Task: estimate the HSE06 result for TiSn in I4/mmm.
Answer: density of states N(E) averaged over approximately E$_F$ ± 0.2 eV 0.748 states/eV per atom and mean Fermi velocity ⟨v$_F$⟩ 4.117 10⁵ m/s

Task: estimate the PBEsol result for Fr2K6Te3Se in Fmm2 (remark: without LO-TO splitting).
Answer: ω$_{max}$(Γ) 127 1/cm

Task: estimate the r2SCAN result for K$_2$HgSnSe$_4$ in I-42m (at 4 GPa).
Answer: lowest zone-center optical phonon frequency (negative if imaginary) 37.31 1/cm, mean high-frequency relative permittivity 6.486, directionally averaged long-wavelength refractive index 2.547 and refractive index difference n$_e$ − n$_o$ 0.495

Q: What does r2SCAN give for RbCl$_2$ in I4/mmm?
A: The lowest zone-center optical phonon frequency (negative if imaginary) is 26.93 1/cm.